Q: What does DFT-LDA give for SnGe2ZnO4 (Pm)?
A: The alloy formation enthalpy from the Pm parent compounds Sn₃ZnO₄ and Ge₃ZnO₄ is 1.205 meV/atom.